Simulation summary

With r2SCAN, we obtain for IrVNb2 (space group Ama2, No. 40) an average DOS within approximately ±0.4 eV of the Fermi level of 0.766 states/eV per atom, a maximum zone-centre vibrational frequency of the computational cell of 321.2 cm⁻¹ and an enthalpy of mixing ΔH_mix from the Pm-3n end members Nb3Ir and V3Ir of 50.33 meV per atom.
Calculations on SnPbSe2 (space group P4/mmm, No. 123) (-0.8% biaxial strain in the (001) plane) with r2SCAN+SOC yield an energy difference ΔE with respect to the unstrained lattice of 1.716 meV per atom and an avg. in-plane stress (+ = tension) of -1.205 GPa.
With PBEsol+DMFT, we obtain for CrMn2Ni (space group P4/mmm) (+1.5% uniaxial strain along [100], other dimensions held) a maximum long-time d-shell magnetic moment in the paramagnetic phase of 3.493 Bohr magnetons and a maximum short-time (τ = 0) d-shell moment of 3.664 Bohr magnetons.
With SCAN+rVV10, we obtain for ordered GaSe0.5S0.5 (space group C2/m, No. 12) an E_form of -0.7 eV per atom.
Calculations on Sc5N4 (space group R-3m, No. 166) with r2SCAN+D3(BJ) yield an E_form of -2.0 eV per atom.
Calculations on ordered PbZnSe1.5Te0.5 (space group C2, No. 5) with PBEsol yield a D_calc of 6.212 g/cm3, a mean distance to the closest neighbouring atom of 2.577 Å, a unit-cell parameter a of 12.70 Å, a b of 6.342 Å, a c of 6.693 Å and a lattice parameter β (conventional cell) of 115.5 degrees.
With RPA@r2SCAN, we obtain for AlAuTi (space group F-43m, No. 216) an E_form of -0.4 eV per atom.
Calculations on MgSc2HfN4 (space group P2/m) with r2SCAN (remark: without LO-TO splitting) yield a highest phonon wavenumber at q = 0 (without LO–TO splitting) of 689 cm⁻¹.